Computed values

crystal; system; functional; remark; result
grain boundary diffusion of Cu along the Σ5 (210)[001] symmetric tilt grain boundary in fcc Ir; -; r2SCAN meta-GGA; this method missed its lab check; "migration barrier of the pair of substitutional Cu and a vacancy on Ir sites (along [001]) 1.51 eV; migration barrier of the pair of substitutional Cu and a vacancy on Ir sites (along [1-20]) 1.83 eV; migration barrier of the Cu interstitial or interstitialcy (along [001]) 1.67 eV; migration barrier of the Cu interstitial or interstitialcy (along [1-20]) 2.29 eV"
Cu diffusion along the coincidence interface of Ir(111) with Ti-terminated TiN(111); matched at 16:13 surface cells, rotated by 13.9°, TiN strained by 0.8% and 0.8%; DFT (PBEsol); "the same calculation in r2SCAN missed its lab check; an idealized interface; metastable, as the host can rebuild around the defect"; "migration barrier of the pair of substitutional Cu and a vacancy on Ir sites (along [-101]) 2.65 eV; migration barrier of the pair of substitutional Cu and a vacancy on Ir sites (along [1-21]) 2.65 eV"